Computed values

r2SCAN+rVV10 run on V2OI2 in I4/mmm finished: magnetic moment per atom = 0.00 μB/atom